Simulation summary

At the DFT-PBEsol level, Co2Pt2PdNi in P4mm (remark: doubtful) shows a magnetocrystalline anisotropy energy (positive for an easy axis) of 0.506 meV/atom and a MAE per unit volume (positive for easy-axis anisotropy) of 6.329 MJ/m³. According to DFT-PBEsol, the chromium telluride CrTe5 in Cmmm (remark: doubtful) has a magnetocrystalline anisotropy energy (positive for an easy axis) of 0.107 meV/atom and a MAE per unit volume (positive for easy-axis anisotropy) of 0.594 MJ/m³. At the rVV10 level, SnVS2Se2 in P-3m1 (remark: doubtful) shows a magnetocrystalline anisotropy energy (positive for an easy axis) of -0.063 meV/atom. According to DFT-PBEsol, IrMn in P4/mmm (remark: doubtful) has a magnetocrystalline anisotropy energy (positive for an easy axis) of 0.322 meV/atom and a MAE per unit volume (positive for easy-axis anisotropy) of 4.073 MJ/m³. According to SOGGA, Co2PtMn intermetallic in Pmmm (remark: not the ground state; doubtful) has a magnetocrystalline anisotropy energy (positive for an easy axis) of -0.378 meV/atom and a MAE per unit volume (positive for easy-axis anisotropy) of -5.293 MJ/m³. According to DFT-PBEsol, Co2Pd2Cu in I4mm (remark: doubtful) has a magnetocrystalline anisotropy energy (positive for an easy axis) of -0.082 meV/atom and a MAE per unit volume (positive for easy-axis anisotropy) of -1.065 MJ/m³. According to DFT-PBEsol, Fe5PbAl4 intermetallic in P4/mmm (remark: doubtful) has a magnetocrystalline anisotropy energy (positive for an easy axis) of -0.081 meV/atom and a MAE per unit volume (positive for easy-axis anisotropy) of -0.997 MJ/m³. According to DFT-PBEsol, PdNi2 intermetallic in P-3m1 (-0.75% equibiaxial strain in (0001)) (remark: doubtful) has a magnetocrystalline anisotropy energy (positive for an easy axis) of 0.080 meV/atom and a MAE per unit volume (positive for easy-axis anisotropy) of 1.072 MJ/m³. According to DFT-PBEsol, MnPtPdNi5 intermetallic in P4/mmm (remark: doubtful) has a magnetocrystalline anisotropy energy (positive for an easy axis) of -0.064 meV/atom and a MAE per unit volume (positive for easy-axis anisotropy) of -0.871 MJ/m³. According to DFT-PBEsol, Ca2Co3Ag in R-3m (remark: doubtful) has a magnetocrystalline anisotropy energy (positive for an easy axis) of 0.064 meV/atom. At the DFT-PBEsol level, Hf5Mn4Ru in P4/mmm (remark: doubtful) shows a magnetocrystalline anisotropy energy (positive for an easy axis) of -0.062 meV/atom and a MAE per unit volume (positive for easy-axis anisotropy) of -0.648 MJ/m³. At the DFT-PBEsol level, FeMnPt3Ni intermetallic in P4mm (at p = 4 GPa) (remark: not the ground state; doubtful) shows a magnetocrystalline anisotropy energy (positive for an easy axis) of 0.284 meV/atom and a MAE per unit volume (positive for easy-axis anisotropy) of 3.498 MJ/m³.